Computed values

Q: What does HSE06 give for ordered GaP0.75As0.25 (space group Pmm2, #25)?
A: The calculated band gap is 2.07 eV.
Experimentally, GaP0.75As0.25 (alloy, F-43m) has a band gap of 2.12 eV (300 K, indirect, single-crystal epitaxial film, optical measurement).

Q: What does HSE06 give for ZnSnSSe (space group Cm, #8)?
A: The calculated band gap is 1.89 eV.

Task: estimate the LAK result for tetragonal PtS (+0.75% shear strain between [110] and [001]).
Answer: calculated band gap 0.91 eV
Experimentally, unstrained PtS (P42/mmc) has an optical gap of 0.8 eV (298 K).

Task: estimate the TASK result for BaCrNiAs2 (space group I-4m2, #119) (+1.2% biaxial strain in the (100) plane) (remark: doubtful).
Answer: calculated band gap 0.00 eV

Q: What does N12 give for InGaV2O8 (space group C2/m, #12)?
A: The calculated band gap is 3.07 eV.

Q: What does HSE06 give for ordered Ba2.5Sr0.5Zn (space group I4/mmm, #139)?
A: The calculated band gap is 0.00 eV.

Task: estimate the HSE12s result for Ti2InN (space group R-3m, #166) (on the lattice of Hf2InN).
Answer: calculated band gap 0.00 eV
Experimentally, unstrained Ti2InN (Cr2AlC type, P63/mmc) has a band gap of 0 eV (a metal, no gap).

Q: What does PBEsol give for In3Al2N2P3 (space group R3m, #160) (+1.2% uniaxial strain along [1-100])?
A: The calculated band gap is 0.00 eV.

Q: What does HSE06 give for VIrGe (space group F-43m)?
A: The calculated band gap is 1.29 eV.

Task: estimate the r2SCAN+D4 result for CsLiMgS2 (space group I-4m2).
Answer: calculated band gap 3.82 eV

Task: estimate the HSE06 result for Nb2VCN2 (space group Cm, #8).
Answer: calculated band gap 0.00 eV

Q: What does HSE06 give for ordered K0.5Rb0.5Au (space group P4/mmm, #123)?
A: The calculated band gap is 0.00 eV.